Computed values

formula; symmetry; functional; volume [Å³/atom]
Zn3In3GaAs4Te3; R3; r2SCAN+rVV10; 27.2